Computed values

[DFT-r2SCAN] La5Si2Te (No. 140): avg. Bader charge (La) = 1.00 e, avg. Bader charge (Si) = -1.71 e, avg. Bader charge (Te) = -1.57 e
[DFT-r2SCAN] LaIr3Ga4 (No. 123): avg. Bader charge (La) = 1.67 e, avg. Bader charge (Ir) = -1.34 e, avg. Bader charge (Ga) = 0.58 e